According to DFT-PBEsol, BeZn4S4Se (R3m) has a harmonic mean of the directional hole effective masses of 0.405 m₀, an arithmetic mean of the Voigt and Reuss shear moduli of 35.13 GPa, a Young's modulus E in the Hill approximation of 91.61 GPa, a stiffness matrix element C11 of 124.0 GPa and a stiffness matrix element C12 of 56.52 GPa. At the DFT-HSE06 level, cubic Hf2RuAu (Fm-3m, cubic) shows a calculated band-gap energy of 0.00 eV. According to MS-B86bl, hexagonal CsY2TlSe4 (P-6m2, hexagonal) (-1% [0001] uniaxial strain) has a calculated band-gap energy of 1.96 eV. At the DFT (LDA) level, hexagonal PbHOBr (P63mc, hexagonal) shows a calculated band-gap energy of 2.78 eV. According to SevenNet-l3i5 (machine-learned potential), rhombohedral potassium hexafluoroosmate(V) (R-3m, rhombohedral) (remark: without LO-TO splitting) has a maximum zone-center phonon frequency (no LO-TO splitting) of 652 cm-1. According to DFT-PBEsol, La2YLuPSbBi2 (Pm) has a bulk modulus of 63 GPa. At the r2SCAN+D3(BJ)-ATM level, orthorhombic Bi2OSe2 (Cmc21, orthorhombic) shows a m_e* of 0.32 m₀. According to DFT-HSE06, monoclinic Rb2ZrClI3Br2 (Cm, monoclinic) (+1% [001] uniaxial strain) has a calculated E_g (direct) of 2.991 eV. According to HSEsol, tetragonal Fe2Pd3Au (P4/mmm, tetragonal) has a volume of 14.5 Å3/atom. At the DFT-HSE06 level, MgScCuAg3 (R3m) shows a ΔH_f of -0.12 eV/atom. According to PET-OMat-S (machine-learned potential), PdCu2Al (F-43m) has a ΔH_f of -0.38 eV/atom. At the SevenNet-0 (machine-learned potential) level, monoclinic ordered Mg0.5Hg0.5Te0.75Se0.25 (Cm, monoclinic) shows an arithmetic mean of the Voigt and Reuss shear moduli of 11.39 GPa, a Young's modulus E in the Hill approximation of 30.94 GPa, a maximum zone-centre vibrational frequency of the computational cell of 261.5 cm-1, a MgHgSe2–MgHgTe2 mixing energy (Cm endmembers as reference) of -8.316 meV/atom, an isotropic Poisson ratio (VRH) of 0.358 and a speed of sound (longitudinal, polycrystalline) of 3.026 km s⁻¹. At the DFT-r2SCAN level, trigonal Hf2TiPt9 (P-3m1, trigonal) ((0001) biaxial strain, ε = -0.75%) shows a density of states within about 0.4 eV of the Fermi energy of 0.420 states/eV per atom, an E_strained − E_unstrained of 2.784 meV/atom and a ⟨σ_∥⟩ (tension positive) of -3.826 GPa. At the TM level, cubic ZnPb3Te4 (P-43m, cubic) (remark: doubtful: the cell and its end members may not have kept one structure) shows a ZnTe–PbTe mixing energy (F-43m endmembers as reference) of 44.37 meV/atom. At the DFT-r2SCAN level, monoclinic Zn3Ge3P3Sb2As (Cm, monoclinic) shows a volume of 23.2 Å3/atom. According to DFT-PBEsol, Ti8Mo2NiPt (I4/mmm) (+1.5% biaxial strain in the (100) plane) has a volume of 15.5 Å3/atom.